First-principles data

Crystal & Space group & Case & Functional & Result \\
\hline
CaLa2Se4 & I-42d & on the lattice of CaLa2S4 & r2SCAN & average distance from each atom to its closest neighbor 2.914 angstrom; mean distance between the selenium site and the 9 closest atoms 3.115 angstrom \\
Ni6TaGeSi & P-6 & on the lattice of Pt6TaGeSi & PBEsol & average distance from each atom to its closest neighbor 2.506 angstrom; average first-shell bond length around the Ni site 2.777 angstrom \\
Ge$_{4}$SSe$_{2}$Te & #6 & -3% uniaxial strain along [010], other dimensions held & rev-vdW-DF2 & average distance from each atom to its closest neighbor 2.548 angstrom; shortest bond length from Se to its first coordination sphere 2.579 angstrom; largest Se–ligand distance in the first coordination shell 2.613 angstrom \\
Hf$_{2}$ZrBa$_{3}$O$_{9}$ & #123 & on the lattice of Ba3ZrTi2O9 & PBEsol & average distance from each atom to its closest neighbor 2.195 angstrom; mean distance between the hafnium site and the 6 closest atoms 2.028 angstrom \\